Computed values

## CMn2Zn in R-3m
AM05 results
magnetic moment: 1.03 μB/atom

## Ca2MnO6Sb in C2/m, +3.6% shear, axes [001] and [010]
vdW-DF-cx+U results
remark: not the ground state
magnetic moment: 0.40 μB/atom

## CrAs2S4 in P-1
DFT (PBEsol) results
magnetic moment: 0.00 μB/atom

## CrFe2Ru in P4/mmm
BEEF-vdW results
remark: doubtful
magnetic moment: 0.63 μB/atom

## Co3Pd2Ru2 in C2/m, with the lattice vectors of Fe2Co3Pd2
r2SCAN meta-GGA results
magnetic moment: 0.94 μB/atom

## CrCl6 in P-31m, on the lattice of MoCl6
r2SCAN+SOC results
magnetic moment: 0.00 μB/atom

## C6Cu3FeN6 in P-31m, under biaxial strain of -0.5% in the (11-20) plane
HSE06 hybrid DFT results
magnetic moment: 0.06 μB/atom

## Ag2MnSb2Se6 in C2/m, with the lattice vectors of Ag2Sb2MnS6
DFT-LDA results
magnetic moment: 0.33 μB/atom